Compound, Symmetry, Case, Theory, Result
AlBAs2, Pmm2, -, optB86b-vdW, calculated band gap 0.39 eV
TiSn₂SSe₅, -, 2D sheet, rev-vdW-DF2, mean density of states in a window of roughly ±0.2 eV centred on EF 0.250 states/eV per atom